DFT results

At the DFT-PBEsol level, Co3Ga4NiPt4 [#2] shows a mean atomic volume of 13.1 Å3/atom.

At the DFT-r2SCAN level, HfZn3Zr2 [#123] shows a mean atomic volume of 18.1 Å3/atom.